Computed values

Ni₆PtMn₅ [Pmmm], neutral Ni-site vacancy (next to 8 Mn and 4 Ni), 24-atom supercell; HISS; net magnetic moment of the simulation cell (spin only): 50.51 μ_B; maximum spin magnetic moment on a single atom: 4.115 μ_B
BaNCOI [Pnma], As substituting for C, 1 in 8; DFT-PBEsol; net magnetic moment of the simulation cell (spin only): 1 μ_B; maximum spin magnetic moment on a single atom: 0.286 μ_B
B2 ruthenium aluminide [Pm3̄m], Mn-on-Al substitution, 1 of 16 replaced; DFT-HSE06 (remark: doubtful); net magnetic moment of the simulation cell (spin only): 0.452 μ_B
Al₂Ga₃In₃N₈ [Pm], neutral N-site vacancy (site 8 of 8), 32-atom supercell; Hartree-Fock (remark: doubtful); net magnetic moment of the simulation cell (spin only): 0.500 μ_B; maximum spin magnetic moment on a single atom: 0.037 μ_B